Computed values

AgCuZnSiSe4 [I-4] (-0.5% biaxial strain in the (100) plane) was studied in r2SCAN+SOC, where its calculated minimum direct energy gap equals 0.682 eV.